Calculated properties

[r2SCAN+rVV10 with HSE06 band edges] Rb2Mg5As4 (Cmcm, No. 63), Mg-site Li, site 4c at 0 0.01 0.25, in the growth that favours it most (remark: further charges may be stable): E_f(q = 0, EF = E_VBM) = 0.78 eV, E_f(q = -1, EF = E_VBM) = 1.32 eV
[HSE06 hybrid DFT] AgZn2InTe4 (I-42m, No. 121), Te-site N: acceptor ionization energy (0/-) = 0.05 eV, (0/-) thermodynamic transition level below the conduction band edge = 1.48 eV